1. Pca2_1 ZrO2 (100) slab in vacuum (12 cation layers), polar axis c, bare: r2SCAN+rVV10 (remark: this method missed its lab check) percent change in the distance between cation planes 1 and 2 with respect to the bulk (counting inward from each surface and averaging the two) 1.2 %, percent change in the distance between cation planes 2 and 3 with respect to the bulk (counting inward from each surface and averaging the two) 0.7 %, percent change in the distance between cation planes 3 and 4 with respect to the bulk (counting inward from each surface and averaging the two) 0.3 %, percent change in the distance between cation planes 4 and 5 with respect to the bulk (counting inward from each surface and averaging the two) 0.1 %, percent change in the distance between cation planes 5 and 6 with respect to the bulk (counting inward from each surface and averaging the two) 0.0 %, percent change in the distance between cation planes 6 and 7 with respect to the bulk (counting inward from each surface and averaging the two) 0.0 %
2. a free-standing (111) film of 5 cation layers cut from polar orthorhombic (Pca21) HfO2, polar axis c, with 1 × (O added as a peroxide) on each face per 45 Å² cell: r2SCAN+rVV10 (remark: not checked against measurements) deviation of the cation interplanar spacing d_1,2 from its bulk value (planes indexed from the surface with positive polarization charge) 1.4 %, deviation of the cation interplanar spacing d_2,3 from its bulk value (planes indexed from the surface with positive polarization charge) 0.7 %, deviation of the cation interplanar spacing d_3,4 from its bulk value (planes indexed from the surface with positive polarization charge) 0.7 %, deviation of the cation interplanar spacing d_4,5 from its bulk value (planes indexed from the surface with positive polarization charge) -0.1 %
3. a free-standing (001) film of 6 cation layers cut from polar orthorhombic (Pca21) Hf0.5Zr0.5O2, polar axis c, Hf and Zr in alternate planes, in-plane lattice relaxed, with areas as cut, with 1 × (OH⁻ added on the positive face and H⁺ added on the negative face) per 26 Å² cell: r2SCAN+rVV10 (remark: not checked against measurements) deviation of the cation interplanar spacing d_1,2 from its bulk value (planes indexed from the surface with positive polarization charge) -3.9 %, deviation of the cation interplanar spacing d_2,3 from its bulk value (planes indexed from the surface with positive polarization charge) -0.2 %, deviation of the cation interplanar spacing d_3,4 from its bulk value (planes indexed from the surface with positive polarization charge) -0.3 %, deviation of the cation interplanar spacing d_4,5 from its bulk value (planes indexed from the surface with positive polarization charge) 0.7 %, deviation of the cation interplanar spacing d_5,6 from its bulk value (planes indexed from the surface with positive polarization charge) -1.2 %